{"compound": "Al8SiSb6Te", "space_group": "F-43m", "method": "r2SCAN", "mass density [g/cc]": 3.99, "atomisation energy per atom [eV/atom]": 3.42}